Computed values

Within r²SCAN, the lithium titanium nitride LiTi4N4 in I4/m is found to have a density ρ of 4.46 g/cm³, a signed distance to the hull of all other phases (positive above) of 54 meV per atom, a cohesion energy of 6.06 eV/atom and an electronic density of states at the Fermi level N(E_F) of 0.35 per eV per atom.
MoTiCsAsO8 in P3 (temperature: 300) was studied in Boltzmann equation in PET-MAD, on a structure that the potential relaxed and DFT didn't, where its relative weight of the Wigner coherence term in κ_lat at 300 K (BTE with an ML interatomic potential) equals 32.25 %, its relative weight of the four-phonon channel in the scattering of phonons that carry heat, from MLIP-based Boltzmann transport at 300 K equals 19.4 %, its mean free path above which phonons carry half of the heat at 300 K (Boltzmann transport, machine-learned potential) equals 2.6 nm, its κ_L along a at 300 K (MLIP, BTE) equals 1.25 W/(m·K), its κ_ph,b (300 K, MLIP + BTE) equals 1.25 W/(m·K) and its c-axis κ_lat at 300 K from Boltzmann transport with a machine-learned force field equals 0.50 W/(m·K).
the calcium manganese aluminum oxide CaMnAl2O6 in C2/m (temperature: 300) was studied in Boltzmann equation in PET-MAD, on a structure that the potential relaxed and DFT didn't, where its relative weight of the Wigner coherence term in κ_lat at 300 K (BTE with an ML interatomic potential) equals 4.27 %, its relative weight of the four-phonon channel in the scattering of phonons that carry heat, from MLIP-based Boltzmann transport at 300 K equals 4.3 %, its mean free path above which phonons carry half of the heat at 300 K (Boltzmann transport, machine-learned potential) equals 23.5 nm, its κ_L along a at 300 K (MLIP, BTE) equals 11.20 W/(m·K), its κ_ph,b (300 K, MLIP + BTE) equals 10.77 W/(m·K) and its c-axis κ_lat at 300 K from Boltzmann transport with a machine-learned force field equals 6.33 W/(m·K).
the scandium hafnium nitride ScHf3N4 in P4/nmm was studied in LDA, where its ΔH_f equals -2.19 eV/atom.
Within r²SCAN, the scandium copper nitride Sc2CuN in P4/nmm is found to have a bulk modulus K of 134 GPa.
Within Boltzmann equation in the hybrid HSE06, Cu3AgP8 in Pc is found to have an off-diagonal share of the lattice thermal conductivity at 300 K in an HSE06 BTE calculation of 37.00 %, a ratio of κ_L along the most conductive direction to that along the least conductive at 300 K (Boltzmann transport, HSE06) of 3.07, a lattice thermal conductivity along the least conductive direction at 300 K (BTE, HSE06) of 0.31 W/(m·K), a mean fractional phonon linewidth ⟨Γ/ω⟩ at T = 300 K from HSE06 of 5.1 % and a directionally averaged HSE06 κ_L at 300 K of 0.60 W/(m·K).
NiZrGe half-Heusler (temperature: 300, grain: 20) was studied in r²SCAN+rVV10, where its c-axis lattice thermal conductivity at 300 K from the Boltzmann transport equation with r2SCAN equals 21.38 W/(m·K).
Within HSE, BaMnO3 (barium manganite) in P63cm is found to have a calculated band gap of 4.13 eV.